Simulation summary

NaMo3Se3 in P6_3/m, hexagonal by r²SCAN+rVV10 => mean free path above which phonons carry half of the heat at 300 K (Boltzmann transport, r²SCAN) 16.5 nm, four-phonon (4ph) share of scattering among the phonons responsible for heat transport at 300 K from the Peierls–Boltzmann equation in r2SCAN 14.7 %
PtTe in P4_2/mmc, tetragonal by DFT-r2SCAN => mean free path above which phonons carry half of the heat at 300 K (Boltzmann transport, r²SCAN) 102.8 nm, four-phonon (4ph) share of scattering among the phonons responsible for heat transport at 300 K from the Peierls–Boltzmann equation in r2SCAN 9.1 %
Cu2ScSe3 in C2/m, monoclinic by DFT-r2SCAN => mean free path above which phonons carry half of the heat at 300 K (Boltzmann transport, r²SCAN) 38.7 nm, four-phonon (4ph) share of scattering among the phonons responsible for heat transport at 300 K from the Peierls–Boltzmann equation in r2SCAN 9.7 %
HgInAsSe in R3m, rhombohedral by DFT-r2SCAN => mean free path above which phonons carry half of the heat at 300 K (Boltzmann transport, r²SCAN) 13.0 nm, four-phonon (4ph) share of scattering among the phonons responsible for heat transport at 300 K from the Peierls–Boltzmann equation in r2SCAN 34.1 %
VS3 in P2_1/m, monoclinic by r²SCAN+rVV10 => mean free path above which phonons carry half of the heat at 300 K (Boltzmann transport, r²SCAN) 27.9 nm, four-phonon (4ph) share of scattering among the phonons responsible for heat transport at 300 K from the Peierls–Boltzmann equation in r2SCAN 14.9 %
Mg3IrO6 in R-3, rhombohedral by DFT-r2SCAN => mean free path above which phonons carry half of the heat at 300 K (Boltzmann transport, r²SCAN) 41.8 nm, four-phonon (4ph) share of scattering among the phonons responsible for heat transport at 300 K from the Peierls–Boltzmann equation in r2SCAN 5.1 %
Cu2BS3 in Cmc21 by DFT-r2SCAN => mean free path above which phonons carry half of the heat at 300 K (Boltzmann transport, r²SCAN) 96.0 nm, four-phonon (4ph) share of scattering among the phonons responsible for heat transport at 300 K from the Peierls–Boltzmann equation in r2SCAN 9.8 %
In3AsTe6 in P-1, triclinic by r²SCAN+rVV10 => mean free path above which phonons carry half of the heat at 300 K (Boltzmann transport, r²SCAN) 19.2 nm, isotopically pure average lattice thermal conductivity at 300 K (r2SCAN, BTE) 0.76 W/m-K, four-phonon (4ph) share of scattering among the phonons responsible for heat transport at 300 K from the Peierls–Boltzmann equation in r2SCAN 7.4 %, highest principal lattice thermal conductivity (LTC) at 300 K from an r2SCAN phonon BTE calculation 1.19 W/m-K
LiVF4 in P2_1/c, monoclinic by DFT-r2SCAN => mean free path above which phonons carry half of the heat at 300 K (Boltzmann transport, r²SCAN) 7.8 nm, four-phonon (4ph) share of scattering among the phonons responsible for heat transport at 300 K from the Peierls–Boltzmann equation in r2SCAN 11.7 %
Co2FeO4 in Imma, orthorhombic by DFT-r2SCAN => mean free path above which phonons carry half of the heat at 300 K (Boltzmann transport, r²SCAN) 151.3 nm, four-phonon (4ph) share of scattering among the phonons responsible for heat transport at 300 K from the Peierls–Boltzmann equation in r2SCAN 4.8 %
In5As3S3 in Pmm2, orthorhombic by DFT-r2SCAN => mean free path above which phonons carry half of the heat at 300 K (Boltzmann transport, r²SCAN) 96.5 nm, isotopically pure average lattice thermal conductivity at 300 K (r2SCAN, BTE) 4.97 W/m-K, four-phonon (4ph) share of scattering among the phonons responsible for heat transport at 300 K from the Peierls–Boltzmann equation in r2SCAN 30.5 %
GaGe2Bi in I-42d, tetragonal by r²SCAN+rVV10 => mean free path above which phonons carry half of the heat at 300 K (Boltzmann transport, r²SCAN) 356.2 nm, four-phonon (4ph) share of scattering among the phonons responsible for heat transport at 300 K from the Peierls–Boltzmann equation in r2SCAN 10.9 %, ΔκL/κL from natural to isotopically pure composition (r2SCAN+vdW, 300 K) 1.52 %